Computed values

At the r²SCAN+rVV10 level, ordered W0.75Mo0.25Te2 [No. 187] (ε_biax = +3% in the (0001) plane, all other strains zero) shows a theoretical minimum direct energy gap of 0.751 eV.